a shorted capacitor of polar (Pca21) Hf0.5Zr0.5O2 (001) on Ti-ended TiN(111) and under Ta-ended TaN(111) (8 cation planes thick, ordered alloy, rock-salt TiN and rock-salt TaN strained to fit the film, abrupt single-domain model, polarization counted from cubic fluorite, at the bottom electrode) was studied in RPBE on r2SCAN+rVV10 geometries (remark: the same calculation in r2SCAN+rVV10 missed its lab check; an electrode reconstructed; includes any change in the interface's bonding), where its electron barrier change ΔΦ_n upon polarization switching (away from the electrode minus toward it) equals 0.59 eV.
Within PBEsol on r2SCAN+rVV10 geometries, a shorted capacitor of polar (Pca21) ZrO2 (001) between W(110) electrodes (8 cation planes thick, bcc W strained to fit the film, abrupt single-domain model, polarization counted from cubic fluorite, with 1/2 O removed and 1/2 F added for each outermost cation at its top interface, at the top electrode) (remark: the same calculation in r2SCAN+rVV10 missed its lab check; includes any change in the interface's bonding) is found to have an electron barrier change ΔΦ_n upon polarization switching (away from the electrode minus toward it) of -0.13 eV.
the Mo/o-Hf0.5Zr0.5O2/Mo stack in short circuit ((001)-oriented Pca2_1 film, (110)-oriented metal) (8 cation planes thick, ordered alloy, bcc Mo strained to fit the film, abrupt single-domain model, polarization counted from cubic fluorite, with Zn in place of all the outermost cations and 1 O removed for each outermost cation at its top interface, at the top electrode) was studied in PBEsol with a finer k-mesh on r2SCAN+rVV10 geometries (remark: the same calculation in r2SCAN+rVV10 missed its lab check; includes any change in the interface's bonding), where its electron barrier change ΔΦ_n upon polarization switching (away from the electrode minus toward it) equals 0.66 eV.
a shorted FeCAP made of (001)-oriented Pca21 Hf0.5Zr0.5O2 and (111)-oriented, titanium-terminated TiN electrodes (8 cation planes thick, ordered alloy, rock-salt TiN strained to fit the film, abrupt single-domain model, polarization counted from cubic fluorite, with 1/6 O removed for each outermost cation at its top interface, at the top electrode) was studied in PBEsol with a finer k-mesh on r2SCAN+rVV10 geometries (remark: the same calculation in r2SCAN+rVV10 missed its lab check; a band edge is near the Fermi level in r2SCAN+rVV10, so carriers may spill into the film; electrons in the film probably pin an interface's barrier; includes any change in the interface's bonding), where its electron barrier change ΔΦ_n upon polarization switching (away from the electrode minus toward it) equals 0.47 eV.
Within PBEsol on r2SCAN+rVV10 geometries, the W/o-Hf0.5Zr0.5O2/W stack in short circuit ((001)-oriented Pca2_1 film, (110)-oriented metal) (8 cation planes thick, ordered alloy, bcc W strained to fit the film, abrupt single-domain model, polarization counted from cubic fluorite, with Ti in place of all the outermost cations at its top interface, at the top electrode) (remark: the same calculation in r2SCAN+rVV10 missed its lab check; includes any change in the interface's bonding) is found to have an electron barrier change ΔΦ_n upon polarization switching (away from the electrode minus toward it) of -0.32 eV.
Within TASK on r2SCAN+rVV10 geometries, a short-circuited Pt(111)/wurtzite Al0.67Sc0.33N(0001)/Pt(111) capacitor (8 cation planes thick, ordered alloy with zigzag chains of the rarer cation, fcc Pt strained to fit the film, abrupt single-domain model, with Al in place of the metal of the electrode's first plane at its top interface, at the bottom electrode) (remark: the same calculation in r2SCAN+rVV10 missed its lab check; an electrode reconstructed; includes any change in the interface's bonding) is found to have an electron barrier change ΔΦ_n upon polarization switching (away from the electrode minus toward it) of -0.46 eV.